[r²SCAN] monoclinic V4Os2BeAl (space group #6): crystallographic density D_x = 10.04 g/cm^3, decomposition energy (negative if stable) = 79 meV/atom, cohesive energy = 5.66 eV atom⁻¹, DOS(E_F) = 0.45 per eV per atom
[r²SCAN] hexagonal BaCaSn (space group #189): crystallographic density D_x = 4.28 g/cm^3, cohesive energy = 3.24 eV atom⁻¹, DOS(E_F) = 0.013 per eV per atom